HLE16 run on Hf3SnS8 [P2/m], sheet, 1 layer finished: CBM effective mass = 0.43 m_e
GFN1-xTB (tight binding) run on Mo3TeSSe4 [Cm] (remark: doubtful: it relaxed to a cell whose proportions differ from the given one's by over 8%) finished: CBM effective mass = 1.06 m_e
DFT-LDA run on Al3GaS4I4 [Cm] finished: CBM effective mass = 0.47 m_e
TASK run on GeAs2Te4 [R-3m] finished: CBM effective mass = 0.06 m_e
GGA-PBEsol run on Ba2AlGa3Se8 [Pm] finished: CBM effective mass = 0.39 m_e
HSE06 hybrid DFT run on K3H2F [Immm] finished: CBM effective mass = 0.66 m_e
OFR2 run on PtPdS4 [C2/m] (remark: doubtful) finished: CBM effective mass = 0.54 m_e
r2SCAN meta-GGA run on Cs2RbI3 [Immm] finished: CBM effective mass = 0.36 m_e
GLLB-SC run on CaMg3C6 [Pm] finished: CBM effective mass = 0.65 m_e
MS-PBEl run on Ga2SiTe [I-42d] finished: CBM effective mass = 0.17 m_e
r2SCAN+SOC run on Cs2CaZn2Se4 [C2/m] finished: CBM effective mass = 0.26 m_e
r2SCAN+D4 run on BiSbTe3 [Pmn21] (remark: doubtful) finished: CBM effective mass = 0.23 m_e